Al1 N1, Mg_Al–Li_Al pair, ground-state structure at each charge state q | DFT (r2SCAN) (remark: not checked against measurements) | lowest principal value of the defect elastic dipole, q = -1, Fermi energy at the valence-band maximum (expansion positive): 1.4 eV | middle eigenvalue of the elastic dipole tensor, charge state -1, E_F at the valence band maximum (positive for lattice expansion): 15.4 eV | P_1 in the -1 charge state for E_F = E_v (elastic dipole principal values ordered P_1 ≥ P_2 ≥ P_3, positive for dilatation of the crystal): 19.2 eV
reaction Si2H6* → SiH3SiH2* + H* on Si-terminated IrSi(011) (axes b < a < c) precovered with 2.5 CH2CHCH2 per nm², slab cell with a surface area of 1.57 nm² | harmonic transition-state theory on r2SCAN+rVV10//rev-vdW-DF2 (remark: the same calculation in rev-vdW-DF2 missed its lab check on clean surfaces' barriers; the saddle has no imaginary mode on a rigid slab; the saddle is mainly another motion than the bond's breaking) | log10 of the reverse reaction rate per site in s⁻¹ at unit coverages and 300 °C: -9.1 | log₁₀ of the reaction probability per gas-surface collision at 300 °C, without blocking by the layer: -2.7
hydroxylated m-HfO₂(001) surface at a bridging OH coverage of 7.6 nm⁻², gain peak (mostly the O-H stretch of OH bonded to two Hf; the lower in wavenumber of 2 such) in the infrared difference spectrum (after less before, reacting groups only, field normal to the surface, 20 cm-1 line width) of the step O-H* + O-MoO2Cl* → (O)2MoO2* + HCl (earlier: MoO2Cl2 binds at O-H and loses Cl as HCl), 1.1 nm² per periodic cell | r2SCAN+rVV10 (remark: such values missed their lab check in r2SCAN+rVV10; the product may have lower forms) | band position (harmonic approximation): 3807 cm⁻¹
Ti-for-Ru substitution at the CSL interface of RuAl(110) and WC-type TaN(0001) (Ta-terminated), Γ = 1/1.51 atoms/nm², 6:10 interface supercell, twisted by 24.7°, TaN lattice strained 1.6% and -0.5% | DFT (r2SCAN) (remark: not checked against measurements; an idealized interface, with no sites tried inside the TaN) | solute segregation energy to the energetically preferred site from a substitutional site in bulk RuAl (negative if bound): 0.08 eV
BH₂N(C(CH₃)(NCH(CH₃)₂))(CH(CH₃)₂) adsorbate on the (111) face of copper | r2SCAN+rVV10//rev-vdW-DF2 (remark: the same calculation in rev-vdW-DF2 missed its lab check on binding energies; a lower, chelated state may have been missed) | ΔG_ads (harmonic approximation, 200 °C, 10 Pa): -0.10 eV | ΔG_ads (harmonic approximation, 300 °C, 10 Pa): 0.21 eV
bare monoclinic WO3(001), etch step *OH + *OH → *O + H2O(g) (H2O forming from OH and a neighbouring OH; once the site has reacted with 2 HBr), 1.08 nm² cell | transition-state theory on RPBE//r2SCAN+rVV10 (remark: not checked against measurements; the initial surface may have a lower form) | log10 of the first-order rate constant k (s⁻¹) for crossing the barrier at 25 °C: -1.9 | log10 of the first-order rate constant k (s⁻¹) for crossing the barrier at 250 °C: 4.6 | log10 of the first-order rate constant k (s⁻¹) for crossing the barrier at 600 °C: 8.1
α-quartz SiO₂(101̄0) surface with 7.6 vicinal Si-OH groups per nm², etch step (*O)3SiF + H2O(g) → (*O)2SiF(OH) + *OH (H2O breaking the Si-O back bond), A_cell = 1.31 nm² | r2SCAN+rVV10 | highest occupied level of the slab relative to the vacuum level before reaction: -8.35 eV | energy of the lowest unoccupied state of the initial slab, referenced to vacuum: -2.05 eV | difference in outward supercell dipole between the transition state and the starting surface (TS minus surface): 0.03 e Å
As1 Ga1, Zn_Ga–Si_As pair, charge -1, spin 1/2, about C3v symmetry, nucleus: Ga with 4 As at 2.45 to 2.46 Å, 6.14 Å from the atom with the most spin, mean of 3 alike | r2SCAN on HSE06 geometries | integrated spin magnetization in the atom's Voronoi volume: 0.008 electrons